FePd5Cu6 (space group Immm), (001) surface, 5.7 Å film by MACE-MPA-0 (machine-learned potential) => surface energy 1.31 J/m2
Ag2Sn (space group I4/mmm), (100) surface, 9.1 Å film by HISS+SOC => theoretical band gap 0.00 eV